Calculated properties

formula; space group; system; theory; remark; result
initially clean Mo(110) surface with Br at a coverage of 4.8 × 10¹⁴ cm⁻²; -; recoil ejection of MoBr from the surface, MoBr incl. shared ligands, outward surface-normal recoil of 9.63 eV (one trajectory), 10 Mo-Mo and 2 Br-Mo surface bonds, Mo 2.13 Å below the top atom, 0.84 nm² cell, 0 K; r2SCAN molecular dynamics; -; "kinetic energy of the MoBr centre-of-mass motion normal to the surface after 16.52 fs 8.45 eV; kinetic energy of the MoBr centre-of-mass motion normal to the surface after 34.82 fs 6.76 eV; kinetic energy of the MoBr centre-of-mass motion normal to the surface after 55.21 fs 5.22 eV; kinetic energy of the MoBr centre-of-mass motion normal to the surface after 74.14 fs 4.14 eV; kinetic energy of the MoBr centre-of-mass motion normal to the surface after 103.08 fs 2.84 eV; kinetic energy of the MoBr centre-of-mass motion normal to the surface after 132.84 fs 1.88 eV"
monoclinic HfO2; P21/c; Zr on Hf's site next to interstitial Cu, charge 0, spin 1/2, about C1 symmetry, nucleus: O with 3 Hf at 2.12 to 2.22 Å and 1 Zr at 2.32 Å, 2.32 Å from the atom with the most spin; PBEsol on HSE06 geometries; this charge is never the stable one; "¹⁷O hyperfine coupling (Axx + Ayy + Azz)/3 -6.55 MHz; ¹⁷O anisotropic HFCC A_aniso (A∥ = A_iso + 2A_aniso) -6.42 MHz; ¹⁷O quadrupolar coupling constant CQ -0.43 MHz; N↑ − N↓ in the atom's Voronoi cell 0.056 electrons"